Simulation summary

According to DFT-r2SCAN, orthorhombic Ge₄HfTi₄Zr₃ in Amm2 ((010) in-plane biaxial strain of -1.2%) has a volume of 17.7 Å³ per atom.

According to DFT-r2SCAN, orthorhombic Fe₃Ni₇PdPt in Fmmm (Fmmm-ordered, unlike-pair fraction 80%) has a density of states N(E) averaged over approximately E_F ± 0.4 eV of 0.631 states/eV per atom, a DOS spin polarization near E_F of -57.01 %, a highest spin magnetic moment among all atomic sites of 3.344 μB and an E − E(Pmm2 ordering) of -1.830 meV per atom.